Calculated properties

DFT (PBEsol) predicts that a neutral vacancy on the Pt sublattice (V_Pt) in Mo5Pt4 in No. 139 (27-atom cell, Mo-rich) has an E_f of 2.88 eV. r2SCAN meta-GGA predicts that TiCrP in P-62m has an electronic DOS in a window of about ±0.4 eV centered on the Fermi energy of 0.582 states/eV per atom, a G_Hill of 132.0 GPa, a Hill-averaged Young's modulus of 329.1 GPa, a second-order elastic constant C11 of 391.4 GPa, a second-order elastic constant C12 of 148.7 GPa and a second-order elastic constant C13 of 134.2 GPa. MACE-MPA-0 (machine-learned potential) predicts that Ge on the Sn site (Ge_Sn) in calcium orthostannate in No. 55 (1 in 8) has a substitution energy of 0.43 eV. DFT (PBEsol) predicts that Sn substituting for In in Mg3HfIn4 in C2/m (1 in 16) has an electronic DOS in a window of about ±0.4 eV centered on the Fermi energy of 0.479 states/eV per atom. DFT-LDA predicts that the (001) surface of InSn2 in I4/mmm (7.4 Å film) (remark: doubtful: it includes the strain energy of another functional's geometry) has a surface formation energy of 0.58 J/m^2. r²SCAN+D3(BJ) gives S on the O site (S_O) (4-fold site) in perovskite lanthanum scandate (1 in 24) a substitution energy of 3.87 eV. rVV10 gives the neutral O interstitial (O_i) in ordered HfSe1.5Te0.5 in No. 6 (24-atom cell) an electronic DOS in a window of about ±0.4 eV centered on the Fermi energy of 0.092 states/eV per atom. HSE06 hybrid DFT gives Hf3Ir5 in No. 55 (remark: doubtful: it includes the strain energy of another functional's geometry) a ΔHf of -1.01 eV/atom. HSE06 hybrid DFT gives HfPt9Zn2 in No. 123 an electronic DOS in a window of about ±0.4 eV centered on the Fermi energy of 0.532 states/eV per atom. SCAN+rVV10 gives a (100)-oriented film of Tc2P3 (about 10 Å thick, with As for the outermost P) an electronic DOS in a window of about ±0.2 eV centered on the Fermi energy of 0.565 states/eV per atom. r2SCAN meta-GGA predicts that V3Ru3Ga2(11-20) in No. 160 (4.2 Å film) has a ⟨dNN⟩ of 2.360 Å, a slab thickness between the outermost nuclei of 3.223 Å and a minimum nearest-neighbour distance of 2.211 Å. optPBE-vdW gives Ni8N in Fm-3m a calculated electronic band gap of 0.00 eV. BEEF-vdW predicts that TaNb3Se3S3 in No. 6 has a calculated electronic band gap of 0.00 eV. HSE06 hybrid DFT gives Ba2MgF6(10-10) in No. 164 (9.9 Å film) an electron affinity χ of 0.54 eV. HISS predicts that Ca on the Ir site (Ca_Ir) in D019 MoIr3 (1 in 18) has an electronic DOS in a window of about ±0.4 eV centered on the Fermi energy of 0.470 states/eV per atom. MACE-MPA-0+D3(BJ) (machine-learned potential) gives Ge on the Cd site (Ge_Cd) in MgCdZn2O4 in No. 82 (1 in 5) a substitution energy of 0.04 eV. r²SCAN+SOC gives IrRh(100) in No. 59 (12.1 Å film) a calculated electronic band gap of 0.00 eV. HSE06 hybrid DFT gives a neutral vacancy on the Pd sublattice (V_Pd) (13-fold site) in Pd3Al in No. 127 (32-atom cell) an electronic DOS in a window of about ±0.4 eV centered on the Fermi energy of 0.309 states/eV per atom. DFT (PBEsol) predicts that Pb2CdSnTe4 in No. 160 has a second-order elastic constant C44 of 23.02 GPa, a Poisson's ratio (Voigt–Reuss–Hill average) of 0.323, a longitudinal wave speed cL in a polycrystal of 3.098 km/s, a transverse elastic wave velocity in the polycrystal of 1.586 km/s and a θD^el of 168.2 K. r2SCAN meta-GGA predicts that Ca4YSe5(110) in No. 139 (11.6 Å film) has a ⟨dNN⟩ of 2.882 Å, a slab thickness between the outermost nuclei of 9.025 Å and a minimum nearest-neighbour distance of 2.724 Å. DFT-LDA predicts that RbZnP(11-20) in No. 194 (4.1 Å film) has an IP of 2.75 eV. HSE06 hybrid DFT gives HfCo6Zn5 in No. 65 (remark: doubtful: it includes the strain energy of another functional's geometry) a ΔHf of 0.24 eV/atom. DFT-LDA gives Sc2CSe in R3m a mean atomic volume of 20.1 Å^3/atom. MGGAC predicts that a (0001) film of Ni2Sn3 (about 12 Å thick) has a calculated electronic band gap of 0.00 eV. HSE06 hybrid DFT gives K2SCl4Br2(101) in No. 87 (11.3 Å film) an electron affinity χ of 3.91 eV. DFT-LDA predicts that Ir7Rh2(0001) in No. 162 (13.2 Å film) (remark: doubtful: it includes the strain energy of another functional's geometry) has a surface formation energy of 3.17 J/m^2. r2SCAN meta-GGA predicts that MgHf4In5(101) in No. 123 (6.1 Å film) has a ⟨dNN⟩ of 3.004 Å, a slab thickness between the outermost nuclei of 6.680 Å and a minimum nearest-neighbour distance of 2.971 Å. HSE06 hybrid DFT predicts that the (11-20) surface of ScVO3 in R-3 (5.1 Å film) (remark: doubtful: it includes the strain energy of another functional's geometry) has a surface formation energy of 1.58 J/m^2. DFT (PBEsol) gives Rb2MgZn2Se4 in No. 12 a calculated electronic band gap of 1.95 eV. r²SCAN+rVV10+SOC predicts that In on the Y site (In_Y) in tetragonal yttrium niobate (1 in 8) has a substitution energy of 6.21 eV. r2SCAN meta-GGA predicts that Li on the Cu site (Li_Cu) in copper indium telluride in No. 122 (1 in 8) has a unit-cell parameter a of 6.256 Å, a lattice constant c of 12.52 Å, a doped-site bond distance d_avg, averaged over the 4 nearest neighbours of 2.706 Å and a volumetric strain based on volume per atom of 1.000 %. DFT (PBEsol) gives Cr2As(001) in No. 129 (6.2 Å film) (remark: doubtful) a surface formation energy of 1.25 J/m^2.